First-principles data

At the PBEsol level, CoIr3Ga12 (Amm2) shows a mean distance from Co to its 8 nearest neighbours of 2.399 Å.